crystal, symmetry, system, theory, result, expt.
In12P10S3(100) surface, No. 36, -, r²SCAN+rVV10, γ_surf 0.62 J m-2, -
MgSc2S4, Pbam, -, r²SCAN, K0 78 GPa, -
Hf2Ni3Cu4Cd2Zn, Cmc21, -, r²SCAN+rVV10, K0 160 GPa, -
MnTiTe2, No. 58, -, r²SCAN+rVV10, ΔHf -0.67 eV/atom, -
HfNbMoAu, P4/nmm, -, r²SCAN, total magnetic moment per atom 0.00 μ_B/atom, -
Nb12MoSn3, Pmmm, (101) surface, r²SCAN, workfunction 4.16 eV, -
tin selenide, No. 87, -, vdW-DF3-opt2, density 5.15 g/cc; energy relative to the most stable decomposition products 166 meV/atom, SnSe (Pnma): density 6.17 g/cm³ (273 K)
LuSiBr6, No. 162, -, r²SCAN+rVV10, density 4.24 g/cc; energy of cohesion 3.73 eV/atom, -
magnesium orthotitanate, No. 8, -, r²SCAN, ΔHf -3.04 eV/atom, Mg2TiO4 (Fd-3m): formation enthalpy -2164 kJ/mol (298 K)
SrAg2O2, I41/amd, -, AFQMC on cohesion (with the RPA's size correction), AFQMC cohesive energy 3.84 eV/atom; fraction of the cohesive energy due to electron correlation 53 %, -
Cd3Fe9O16, No. 9, -, r²SCAN+U, theoretical band gap Eg 1.05 eV, -
zirconyl oxalate, No. 15, -, r²SCAN+rVV10, density 2.90 g/cc; energy relative to the most stable decomposition products 105 meV/atom; energy of cohesion 6.55 eV/atom, -
Th2N2Te, I4/mmm, (001) surface, r²SCAN+rVV10, ionization energy 6.00 eV, -
AsSe2, No. 5, -, HSE, theoretical band gap Eg 1.77 eV, -
PdScTe3, R-3, -, r²SCAN+rVV10, cell volume per atom 26.8 Å³/atom, -
CaVO2, No. 166, -, r²SCAN, max. atomic moment 2.12 μ_B; magnetization 0.00 T; FM stabilisation energy against the most favourable competing order -176 meV per magnetic atom, -